When an O atom (bonded to 1 Ga and 3 Zn; to 1 Ga and 2 Zn without the defect; 2.50 Å from the defect) at interstitial H (charge -1; as H on metal; nearest metals In at 1.9 Å, Zn at 2.1 Å, Ga at 2.1 Å, Zn at 2.3 Å and In at 3.1 Å) in am-InGaZnO4 is calculated with HSE06 on r2SCAN geometries (remark: such values missed their lab check; a learned potential made the glass; usually not the lowest form at this charge), the quadrupole coupling C_Q of ¹⁷O is 3.98 MHz.